DFT results

Within LDA on r²SCAN+rVV10 geometries, a free-standing (001) film of 6 cation layers cut from brookite (Pbca) TiO2 (indexed on a 9.2 × 5.4 × 5.1 Å cell, with 1 NH3 taken up on each face per 50 Å² cell) (remark: not checked against measurements; these methods wrongly put other TiO2 phases below rutile) is found to have an energy relative to the bulk rutile (P42/mnm) phase and free NH3 at 0 K of 188.9 meV per cation and an energy of the crystal that it was cut from relative to the bulk rutile (P42/mnm) phase of -31.7 meV per cation.